Crystal  Symmetry  Case  Theory  Remark  Result
TiO$_{2}$ in the rutile structure with Al on 2 of the Ti sites and 1 O site left vacant in 8 formula units  -  lowest arrangement found, (001) film at -2% biaxial strain, space group Cm, the ideal rutile cell's axes a ≤ b, single domain at 0 K and fixed strain  LDA  the same calculation in r2SCAN+rVV10 missed its lab check; undoped rutile TiO2 comes out much too soft  mean static permittivity 44.0; static permittivity normal to the film 62.8; static permittivity along a 34.6; static permittivity along b 34.6; static permittivity along c 62.8
F-43m InAs containing 2.8×10²⁰ cm⁻³ of Sn_In defects (1.56% of In sites)  -  periodic array of neutral dopants, at the undoped r2SCAN+rVV10 lattice, no spin-orbit coupling  LAK on r2SCAN geometries  the same calculation in HSE06 missed its lab check; the Fermi level is uncertain; the sampled k-points may miss some valleys  Fermi level above the valence band edge 1.618 eV; rise of the absorption edge 1.110 eV
isolated neutral Ar–Y atom pair  -  lowest electronic state found, relative to the separate atoms  scalar-relativistic r2SCAN  not checked against measurements  interaction energy (0.6 Å apart) 754.7 eV; interaction energy (0.7 Å apart) 475.5 eV; interaction energy (0.8 Å apart) 311.3 eV; interaction energy (0.9 Å apart) 205.8 eV; interaction energy (1 Å apart) 136.7 eV; interaction energy (1.1 Å apart) 93.26 eV
anatase TiO2  I41/amd  Fe on Ti's site, charge +1, spin 3/2, about D2d symmetry, nucleus: Ti with 6 O at 1.88 to 2.01 Å, 3.04 Å from the atom with the most spin, mean of 4 alike  DD-PBE0 on HSE06 geometries  a lower, rearranged state exists  net spin on the atom (in its Voronoi cell) 0.004 electrons
the reaction C2H2* → CHC* + H* on Si-terminated C54-TiSi2(111)  -  -  rev-vdW-DF2  this method missed its lab check  activation barrier from the adsorbed reactant 1.71 eV; energy of the transition state relative to the gas-phase reactant -0.76 eV
amorphous In-Ga-Zn oxide (In:Ga:Zn = 2:1:3)  -  O atom (bonded to 2 In and 2 Ga at 1.99 to 2.33 Å), defect-free, quenched sample 1  r2SCAN  such values missed their lab check; a learned potential made the glass  quadrupole coupling C_Q of ¹⁷O 1.37 MHz; field-gradient asymmetry η 0.74
clean (110) surface of tungsten  -  reaction [C3H7O]* + Hf(NMe2)4 → NMe2* + [C3H7O]Hf(NMe2)3 (Hf(NMe2)4 = tetrakis(dimethylamido)hafnium) at a full inhibitor layer of isopropanol (bound by iPrOH → C3H7O* + ½ H2; 4.0 per nm²), 1.48 nm² cell  rev-vdW-DF2//r2SCAN+rVV10  not checked against measurements; a structure isn't fully relaxed; includes a rearrangement of the surface; the top may be a constrained point on the way into the layer  transition-state energy (relative to the separated reactants) 1.95 eV
w-Al$_{0.75}$Sc$_{0.25}$N:La with La at 2.08% of cation sites  -  stress-free, one quasi-random Al35Sc12LaN48 cell, single domain  LDA  the same calculation in r2SCAN+rVV10 missed its lab check  piezoelectric constant d33 18.6 pm/V; piezoelectric constant d31 -7.0 pm/V; piezoelectric constant d15 -3.9 pm/V; piezoelectric constant d33,f of a clamped film (along c) 10.59 pm/V
amorphous multicomponent oxide with In, Ga and Zn cations in a mole ratio of 1:3:2  -  O atom (bonded to 1 In, 1 Ga and 1 Zn; 3.56 Å from the defect) at an O vacancy holding one H (charge +1; as H on metal; the missing O was bonded to 2 Ga and 1 Zn; nearest metals Ga at 2.0 Å, Ga at 2.0 Å, Zn at 2.9 Å, Ga at 3.2 Å and Ga at 3.3 Å)  r2SCAN  not checked against measurements; a learned potential made the glass; without the cell's charged background, about 0.2 eV higher per unit of positive charge; with the core hole its sign may differ  initial-state O 1s binding-energy shift (relative to its element's mean in the defect-free film) -0.75 eV; initial-state O 1s binding-energy shift (relative to the same atom without the defect) 0.07 eV
amorphous Si$_{3}$N$_{4}$ with surface densities of 4.3 NH$_{2}$ and 4.3 NH per nm²  -  Mo(CO)6 adsorbed on a full inhibitor layer of 1,2,4-triazole (bound by triazole + NH2* → C2H2N3* + NH3; 3.4 per nm²), less one molecule per cell,, 1.16 nm² cell  transition-state theory on ωB97M-V//r2SCAN+rVV10  not checked against measurements; one patch of a glass that a learned potential made; the slab has a lower form; with estimated vibrations  Arrhenius activation energy of molecular desorption (250 °C) 0.68 eV; log10 of the rate constant of molecular desorption in s⁻¹ (150 °C) 8.3; log10 of the rate constant of molecular desorption in s⁻¹ (250 °C) 9.9; log10 of the rate constant of molecular desorption in s⁻¹ (350 °C) 10.9
monoclinic Al$_{7}$BN$_{8}$  Cm  Zr substitutional on B ($\mathrm{Zr_{B}}$), an ordered alloy  DD-RSH-CAM  -  distance from the Zr atom to its nearest neighbour, N (charge +1) 2.05 Å; displacement of the Zr atom from the lattice site (charge +1) 0.18 Å; distance from the Zr atom to its nearest neighbour, N (charge 0) 2.09 Å; displacement of the Zr atom from the lattice site (charge 0) 0.33 Å; distance from the Zr atom to its nearest neighbour, N (charge -1) 2.05 Å; displacement of the Zr atom from the lattice site (charge -1) 0.20 Å
orthorhombic disilicon dinitride oxide  Cmc2$_{1}$  vacant Si site adjacent to a vacant O site ($\mathrm{Va_{Si}}$–$\mathrm{Va_{O}}$), charge -1, spin 1/2, about C1 symmetry, nucleus: N with 3 Si at 1.71 to 1.76 Å, 2.66 Å from the atom with the most spin  HSE06  -  net p spin on the atom (in its PAW sphere) 0.029 electrons